DFT results

| Formula | Symmetry | Case | Functional | Result |
|---|---|---|---|---|
| 6R-calcium disilicide | - | (11-20) surface, 5.8 Å thick | r2SCAN meta-GGA | mean NN distance 2.558 Å; height difference between the highest and lowest nuclei in the film 4.263 Å; closest atom–atom distance 2.330 Å |
| AgSe2Y | #164 | - | MACE-MPA-0+D3(BJ) (machine-learned potential) | C44 17.80 GPa; isotropic Poisson ratio (VRH) 0.343; polycrystalline longitudinal sound velocity 3.956 km/s; shear sound speed (polycrystalline) 1.932 km/s; Debye temperature derived from elastic moduli 226.0 K |